vacant O site near the interface of orthorhombic-phase HfO$_{2}$(100) on amorphous SiO$_{2}$, 5.7 Å into orthorhombic HfO$_{2}$ from interface 2, site bonded to 3 Hf; HSE (remark: one site in one model; a metastable level; this method missed its lab check); vertical charge transition level (0 → -1, at the charge-0 geometry) above the valence band edge of orthorhombic HfO$_{2}$ 6.16 eV; lattice relaxation energy following the vertical 0 → -1 transition 0.81 eV; vertical charge transition level (-1 → 0, at the charge--1 geometry) above the valence band edge of orthorhombic HfO$_{2}$ 4.42 eV; lattice relaxation energy following the vertical -1 → 0 transition 0.93 eV; mass-weighted displacement ΔQ between charge states 0 and -1 3.3 amu^½ Å